Q: What does r²SCAN give for a substitutional Ba dopant in cubic diamond (C) (electrically neutral)?
A: The distance from Ba to C (the nearest C) is 1.93 Å, the stretching force constant between Ba and C (the nearest C) is 22.7 eV/Å², the distance from Ba to C (the 2nd to 4th nearest C) is 2.08 Å and the stretching force constant between Ba and C (the 2nd to 4th nearest C) is 18.8 eV/Å².